DFT results

Pt3PO4F3 in R3 | PBE | density: 6.820 g/cm³ | mean nearest-neighbour (NN) spacing: 1.818 Å | unit cell dimension a: 11.52 Å | lattice parameter c: 4.687 Å | average nearest-neighbor distance at the 4-coordinate Pt site: 2.056 Å
trigonal Al₈Te₂Se₃S₃ in No. 156 | PBE+D3(BJ) | density: 3.383 g/cm³ | mean nearest-neighbour (NN) spacing: 2.457 Å | unit cell dimension a: 3.749 Å | lattice parameter c: 32.43 Å | average nearest-neighbor distance at the 4-coordinate Al site: 2.487 Å